Calculated properties

Crystal & Symmetry & Case & Theory & Remark & Result \\
\hline
B2 MgSc & - & - & SCAN & - & density of states within about 0.4 eV of the Fermi level 1.017 states/eV per atom \\
ZrInSi2 (zirconium indium silicide) & P4/mmm, no. 123 & - & PET-OMAD-S (machine-learned potential) & - & volume 17.8 Å³/atom \\
cubic Cs2NaAlF6 & Fm-3m, no. 225 & biaxially strained by -2% in the (001) plane & HSE06 & - & computed band gap 9.06 eV \\
intermetallic MoNiCuAl & F-43m, no. 216 & using the TiNiCuAl cell parameters & r2SCAN & - & magnetic moment 0.39 μB/atom \\
BaSr2As2 (barium strontium arsenide) & P-3m1, no. 164 & - & N12 & - & shear modulus (Hill average) 14.96 GPa; Young's modulus (Hill average) 38.53 GPa; elastic constant C11 55.46 GPa; elastic constant C12 26.99 GPa; elastic constant C13 23.94 GPa; elastic constant C33 29.72 GPa \\
MgZrPdAg & F-43m & - & PET-OMAD-S (machine-learned potential) & - & longitudinal speed of sound in a polycrystal 4.495 km/s; transverse speed of sound in a polycrystal 2.101 km/s; elastic Debye temperature 270.4 K \\
Y2InSi (yttrium indium silicide) & Amm2, no. 38 & - & optB88-vdW & - & density of states within about 0.2 eV of the Fermi level 0.714 states/eV per atom \\
Ba4 Cu1 Pt2 Sb4 Zn1 & Imm2, no. 44 & -1% uniaxial strain parallel to [001] & r2SCAN & - & volume 30.0 Å³/atom \\
Al1 In1 Li2 S2 Se2 & C2, no. 5 & - & r2SCAN & - & hole mass (harmonic mean over directions) 1.298 m_e; highest zone-centre vibration of the computed cell 443.3 cm⁻¹; energy of mixing from Li2InAlSe4 and Li2InAlS4 in the I-42m structure 2.445 meV/atom \\
Be1 Cu2 Ge1 Se4 & I-4, no. 82 & - & r2SCAN+D3(BJ) & - & volume 19.9 Å³/atom \\
TiMg & P4/nmm & - & HSE06 & without LO-TO splitting & highest zone-center phonon 300 cm-1 \\
NbMoCo6 & P4/mmm & - & r2SCAN & - & volume 11.8 Å³/atom \\